Computed values

| crystal | system | theory | remark | minimum single-hop activation energy for Cl migration, q = +1 [eV] |
|---|---|---|---|---|
| chlorine incorporated in place of oxygen in the amorphous In₂O₃ network | site-averaged | HISS | a learned potential made the glass; not checked against measurements; a lower hop is often missed; one hop doesn't show how mobile it is | 1.23 |